compound	symmetry	system	theory	remark	result
amorphous InGaZnO_x (In/Ga/Zn molar ratio 2/1/2)	-	Zn atom (bonded to 3 O; to 4 O without the defect; 1.66 Å from the defect) at an O vacancy with one H 2.1 Å away (charge -1; as H on metal; the missing O was bonded to 3 In and 1 Zn; the metals nearest to the vacant site are Zn at 1.7 Å, In at 1.7 Å, In at 2.1 Å, In at 2.6 Å and Zn at 3.6 Å)	DFT-r2SCAN	such values missed their lab check; a learned potential made the glass; it may ionize in a larger cell; metals trap two of the electrons, and in HSE06 such forms are almost never as stable as charge +1	quadrupole coupling C_Q of ⁶⁷Zn 16.4 MHz; field-gradient asymmetry η 0.37
dried a-SiO₂ slab with a free OH coverage of 1.4 nm⁻² and strained Si exposed at the surface	-	C atom (in C2H8NSi; bonded to 3 H and N; one of 2 alike) of reacted SiH3(NMe2) (split into C2H8NSi (on O) and H (on Si)), adsorbed at an areal density of 0.69/nm²	PBEsol ΔSCF on r²SCAN+rVV10 geometries	not checked against measurements; one small patch, and a learned potential made the glass; the surface is metastable, as it has a lower form; other products may be lower	core-level C 1s binding-energy shift (relative to C bonded to 3 H and N in gaseous SiH3(NMe2)) -0.23 eV
gaseous W(vtms)(CO)4	-	name: tetracarbonyl(vinyltrimethylsilane)tungsten	B2GP-PLYP-D3(BJ)//ωB97X-D3(BJ)	not checked against measurements	vertical ionization energy 7.62 eV; adiabatic ionization energy (the cation is rearranged) 7.40 eV; vertical electron affinity 0.38 eV; adiabatic electron affinity (the anion is rearranged) 1.61 eV; anion vertical detachment energy (the anion is rearranged) 2.28 eV
Zn₂SnO₄ (P₄₁₂₂) doped with 3.1×10^21 cm^-3 Cl on O sites (6.25% substitution)	-	periodic array of neutral dopants, site beside 3 Zn and 1 Sn, at the undoped r2SCAN lattice, no spin-orbit coupling	HSE06 on r²SCAN geometries	this method missed its lab check	rise of the absorption edge (undoped host with as many electrons in rigid bands) 1.940 eV; optical effective mass (undoped host with as many electrons in rigid bands) 0.567 m_e; unscreened plasma energy (undoped host with as many electrons in rigid bands) 2.74 eV
reaction Rh(MeCp)(chd)* → Rh(chd)* + (MeCp)* on Rh(211) precovered with 7.9 O per nm²	-	1.78 nm² cell, chd: 1,3-cyclohexadiene	r²SCAN+rVV10//rev-vdW-DF2	the same calculation in rev-vdW-DF2 missed its lab check on clean surfaces' barriers; the layer rearranges into a higher form than its reference, and a lower one may exist; the slab's lower magnetic state isn't used	energy of the transition state relative to the gas-phase reactant -1.42 eV
β-ZrF₄(100) with one extra ZrF₄ unit	-	ligand transfer F* + SiCl4 → Cl* + SiFCl3, which hands Cl to the added Zr atom (originally bonded to 6 F; already with 2 Cl in place of as many F), A = 1.54 nm² per surface cell	transition-state theory on HSE06-D3(BJ)//r²SCAN+rVV10	r2SCAN+rVV10 missed its lab check on barriers; the products lie above the transition state	log10 of the rate of crossing the barrier in s⁻¹ (from the gas at 1 Torr, per free site, 150 °C) -3.2; log10 of the rate of crossing the barrier in s⁻¹ (from the gas at 1 Torr, per free site, 250 °C) -2.5; log10 of the rate of crossing the barrier in s⁻¹ (from the gas at 1 Torr, per free site, 350 °C) -2.1; log10 of the rate constant of crossing the barrier in s⁻¹ (from the adsorbed state, 150 °C) 2.0; log10 of the rate constant of crossing the barrier in s⁻¹ (from the adsorbed state, 250 °C) 3.8; log10 of the rate constant of crossing the barrier in s⁻¹ (from the adsorbed state, 350 °C) 5.1
SiI₂OCH(CH₃)₂_ad → SiIOCH(CH₃)₂_ad + I_ad on TiSi₂(021) (C49 phase, Si termination, axes b > c > a)	-	-	r²SCAN+rVV10//rev-vdW-DF2	not checked against measurements	reaction energy (each species adsorbed separately) -0.84 eV
clean Cu(111)	-	C atom (bonded to 3 H and N; one of 6 alike) of intact adsorbed SiMe(NMe2)3, adsorbed at an areal density of 1.14/nm²	PBEsol ΔSCF on r²SCAN+rVV10 geometries	not checked against measurements; the hole is probably overscreened in this small cell	core-level C 1s binding-energy shift (relative to C bonded to 3 H and N in gaseous SiMe(NMe2)3, after adding the adsorbate-free surface's work function) -0.38 eV
Ga₇AlAs₈	F4̄3m, no. 216	Ni on the Al site, chemically ordered alloy	DFT-HSE06	this method missed its lab check	highest stable charge 0.00 e
2H-WSe2 (P63/mmc) with Te on 2.08% of the Se sites (6.7×10²⁰ cm⁻³)	-	bulk layered crystal, periodic array of neutral dopants, at the undoped r2SCAN+rVV10 lattice, no spin-orbit coupling	LAK on r²SCAN+rVV10 geometries	the same calculation in HSE06 missed its lab check	calculated change in the band gap on doping (between the host-like band edges) -0.013 eV
a-Ga-Zn-O (cation ratio Ga:Zn = 1:1)	-	Ga atom (bonded to 5 O; 2.42 Å from the defect) at interstitial H (charge +1; as a hydroxyl; nearest metals Ga at 2.4 Å, Ga at 2.4 Å, Zn at 2.5 Å, Zn at 2.6 Å and Zn at 2.9 Å)	DFT-r2SCAN	not checked against measurements; a learned potential made the glass; without the cell's charged background, about 0.2 eV higher per unit of positive charge; with the core hole its sign may differ	initial-state Ga 1s binding-energy shift (relative to its element's mean in the defect-free film) -0.05 eV; initial-state Ga 1s binding-energy shift (relative to the same atom without the defect) 0.22 eV
fluorinated bixbyite In₂O₃(111) surface (3.4 bridging F/nm²)	-	surface In atom (bonded to 5 O, and to O of the adsorbate; 1.5 Å below the adsorbate-free surface's top heavy atom) beside reacted acetylacetone (enol) (split into C5H7O2 (on In) and H (on O)), adsorbed at an areal density of 0.56/nm²	r²SCAN on r²SCAN+rVV10 geometries	other products may be lower	Bader charge of In (ground state) 1.97 e; Bader charge of In (with the core hole, counting its charge) 2.39 e